Calculated properties

The (100) surface of CaCu (P21/m) (ending in Ca over Cu and Ca) was studied in r²SCAN, where its WF equals 2.70 eV.
the CaCuIn2(0 0 1) surface (Cmcm) (terminated by In over CaCu) was studied in r²SCAN, where its WF equals 4.27 eV.
Within r²SCAN, the (101) surface of Hg2Cd (I4/mmm) (ending in Hg over Hg) is found to have a WF of 4.25 eV.
The (101) surface of YTiGe (I4/mmm) (ending in half a plane of Y over Ti) was studied in r²SCAN, where its WF equals 3.32 eV.
the CeErS3(0 0 1) surface (P21/m) (terminated by S over Ce) was studied in r²SCAN, where its WF equals 3.00 eV.
Within r²SCAN+rVV10, the (111) surface of ZnMn2Te4 (Fd-3m) (ending in Mn over Zn) is found to have a WF of 3.48 eV.
the molybdenum sesquisulfide(2 0 -1) surface (P21/m) (terminated by S over half a layer of S and Mo) was studied in r²SCAN, where its WF equals 4.85 eV.
the Y2CuGa2(1 0 0) surface (C2/m) (terminated by Ga (out of YGa) over Y (out of YGa) and Ga) was studied in r²SCAN, where its WF equals 3.59 eV.
the Ba2Mg3In5(1 1 2) surface (P-4m2) (terminated by 2 In over Ba2Mg3In) was studied in r²SCAN, where its WF equals 3.56 eV.
Within r²SCAN, the YRuSi(1 0 0) surface (Pnma) (terminated by Si over Ru) is found to have a WF of 4.47 eV.
Within r²SCAN, the NbAu(1 1 1) surface (Cmme) (terminated by Nb over Au) is found to have a WF of 4.25 eV.
Within r²SCAN, the Pd2In(2 1 0) surface (Pnma) (terminated by PdIn over Pd) is found to have a WF of 4.56 eV.
the Sc5SbSe5(0 0 1) surface (C2/m) (terminated by half a layer of Se over Sc and Se) was studied in r²SCAN, where its WF equals 3.94 eV.
Within r²SCAN, the Ce3Ni2B2N3(1 0 1) surface (I4/mmm) (terminated by N over Ce and Ni) is found to have a WF of 3.16 eV.
the Zr5Ge3(10-11) surface (P63/mcm) (terminated by Ge over Zr) was studied in r²SCAN, where its WF equals 3.50 eV.
The (010) surface of FeIr2 (Cmcm) (ending in Ir over Ir) was studied in r²SCAN, where its WF equals 5.42 eV.
The (001) surface of RhAsS (Pca21) (ending in S over Rh) was studied in r²SCAN, where its WF equals 4.96 eV.
Within r²SCAN, the Ca8Ga2Al(1 0 0) surface (C2/m) (terminated by Ca over Al) is found to have a WF of 2.78 eV.
the antiperovskite Co3InN(1 1 1) surface (terminated by N over Co3In) was studied in r²SCAN, where its WF equals 5.11 eV.
Within r²SCAN, the Sc4P3S(2 0 1) surface (Cmmm) (terminated by Sc4P3S over Sc4P3S) is found to have a WF of 3.66 eV.
the Pd8Ge(1 0 0) surface (I4/mmm) (terminated by half a layer of Pd2Ge over 3 Pd) was studied in r²SCAN, where its WF equals 4.87 eV.
The (001) surface of CoP2 (P21/c) (ending in P over P and Co) was studied in r²SCAN, where its WF equals 5.18 eV.
the LiCu2Si(1 0 0) surface (Fm-3m) (terminated by LiSi over 2 Cu) was studied in r²SCAN, where its WF equals 3.63 eV.
Within r²SCAN, the Lu2Ni3B6(0 1 0) surface (Cmmm) (terminated by 2 B over Ni3B2) is found to have a WF of 5.15 eV.